Crystal & Symmetry & Method & Result \\
\hline
trigonal Al$_{3}$NP$_{2}$ & #156 & PET-MAD-S 1.6+D3(BJ) (machine-learned potential) & C$_{44}$ 53.35 GPa; VRH Poisson's ratio 0.264; Vickers hardness predicted by an empirical model 8.506 GPa; longitudinal wave velocity of the polycrystalline aggregate 8.203 km/s; polycrystalline transverse sound velocity 4.649 km/s; Debye characteristic temperature from elastic data 602.6 K \\
hexagonal C$_{2}$SiZr & #186 & PET-OMat-S (machine-learned potential) & C$_{44}$ 36.38 GPa; VRH Poisson's ratio 0.346 \\
Rb3KO2 & P-4m2 & PET-OMat-S (machine-learned potential) & C$_{44}$ 5.55 GPa; VRH Poisson's ratio 0.305; longitudinal wave velocity of the polycrystalline aggregate 3.475 km/s; polycrystalline transverse sound velocity 1.839 km/s; Debye characteristic temperature from elastic data 206.4 K \\
trigonal Ga$_{4}$In$_{2}$PSb$_{5}$ & #156 & PBEsol & C$_{44}$ 23.31 GPa; VRH Poisson's ratio 0.278; Vickers hardness predicted by an empirical model 3.884 GPa; longitudinal wave velocity of the polycrystalline aggregate 3.914 km/s; polycrystalline transverse sound velocity 2.170 km/s; Debye characteristic temperature from elastic data 234.0 K \\
rhombohedral AlSb$_{6}$Sc$_{5}$ & #146 & MACE-MPA-0 (machine-learned potential) & C$_{44}$ 13.20 GPa; VRH Poisson's ratio 0.386; longitudinal wave velocity of the polycrystalline aggregate 3.956 km/s; polycrystalline transverse sound velocity 1.704 km/s; Debye characteristic temperature from elastic data 181.3 K \\
tetragonal Ag$_{2}$MgS$_{4}$Sn & #121 & PET-OMAD-S (machine-learned potential) & C$_{44}$ 24.93 GPa; VRH Poisson's ratio 0.360; longitudinal wave velocity of the polycrystalline aggregate 4.292 km/s; polycrystalline transverse sound velocity 2.008 km/s; Debye characteristic temperature from elastic data 235.9 K \\
rhombohedral Ga$_{2}$In$_{2}$N$_{5}$Ti & #160 & PET-OMat-S (machine-learned potential) & C$_{44}$ 50.21 GPa; VRH Poisson's ratio 0.305; longitudinal wave velocity of the polycrystalline aggregate 6.160 km/s; polycrystalline transverse sound velocity 3.263 km/s; Debye characteristic temperature from elastic data 454.9 K \\
LaPtBi2 & P4/nmm & SevenNet-l3i5 (machine-learned potential) & C$_{44}$ 11.06 GPa; VRH Poisson's ratio 0.388; longitudinal wave velocity of the polycrystalline aggregate 2.604 km/s; polycrystalline transverse sound velocity 1.115 km/s; Debye characteristic temperature from elastic data 124.2 K \\
trigonal ordered Cd$_{0.125}$Hg$_{0.5}$Zn$_{0.375}$Te & #156 & Stillinger-Weber (force field) & C$_{44}$ 14.28 GPa; VRH Poisson's ratio 0.336; longitudinal wave velocity of the polycrystalline aggregate 3.164 km/s; polycrystalline transverse sound velocity 1.574 km/s; Debye characteristic temperature from elastic data 166.4 K \\
BTaO4 & I41/amd & PET-OMAD-S (machine-learned potential) & C$_{44}$ 155.5 GPa; VRH Poisson's ratio 0.267; longitudinal wave velocity of the polycrystalline aggregate 7.795 km/s; polycrystalline transverse sound velocity 4.397 km/s; Debye characteristic temperature from elastic data 704.5 K \\
tetragonal Ba$_{2}$Zn & #140 & PET-MAD-S 1.6 (machine-learned potential) & C$_{44}$ 7.41 GPa; VRH Poisson's ratio 0.269; longitudinal wave velocity of the polycrystalline aggregate 2.556 km/s; polycrystalline transverse sound velocity 1.438 km/s; Debye characteristic temperature from elastic data 135.5 K \\
trigonal AsCaMg$_{2}$P & #156 & PET-OMAD-S (machine-learned potential) & C$_{44}$ 42.97 GPa; VRH Poisson's ratio 0.212; longitudinal wave velocity of the polycrystalline aggregate 5.938 km/s; polycrystalline transverse sound velocity 3.589 km/s; Debye characteristic temperature from elastic data 421.6 K \\
trigonal Ca$_{2}$SrTe$_{3}$ & #164 & PET-OMAD-S (machine-learned potential) & C$_{44}$ 31.22 GPa; VRH Poisson's ratio 0.225; longitudinal wave velocity of the polycrystalline aggregate 3.775 km/s; polycrystalline transverse sound velocity 2.248 km/s; Debye characteristic temperature from elastic data 231.7 K \\
tetragonal Ge$_{3}$Pb & #115 & PET-OMat-S (machine-learned potential) & C$_{44}$ 31.46 GPa; VRH Poisson's ratio 0.284; longitudinal wave velocity of the polycrystalline aggregate 3.538 km/s; polycrystalline transverse sound velocity 1.943 km/s; Debye characteristic temperature from elastic data 211.0 K \\
tetragonal CaNi$_{2}$Y & #123 & PET-OMat-S (machine-learned potential) & C$_{44}$ 21.73 GPa; VRH Poisson's ratio 0.302; longitudinal wave velocity of the polycrystalline aggregate 4.287 km/s; polycrystalline transverse sound velocity 2.285 km/s; Debye characteristic temperature from elastic data 280.5 K \\
tetragonal InLu$_{5}$ & #123 & SevenNet-0 (machine-learned potential) & C$_{44}$ 6.61 GPa; VRH Poisson's ratio 0.439; longitudinal wave velocity of the polycrystalline aggregate 2.572 km/s; polycrystalline transverse sound velocity 0.848 km/s; Debye characteristic temperature from elastic data 94.34 K \\